cubic caesium auride (CsAu) (Fm-3m), (110) surface plane by r²SCAN => surface energy 0.16 J/m2
trigonal V9Sc2O12 (P-3m1) by r²SCAN+U => volume 10.6 Å³/atom
V2CrH6 (Immm) by GGA-PBEsol => density 4.99 g/cm³, energy above competing phases 12 meV/atom, states at Fermi level 0.43 per eV per atom
monoclinic MnCoSe3 (C2/m) by r²SCAN+rVV10 => largest atomic moment 3.96 μB, magnetisation 0.63 T, size of the spin polarisation at Fermi level 97 %, lead of parallel spins over the best other order 15 meV per magnetic atom